Computed values

HSE06 (VASP, layers: 4) run on O2 on a monolayer of Rh on Ir(111), bare (remark: may be unconverged) finished: work function before O2 arrives = 5.01 eV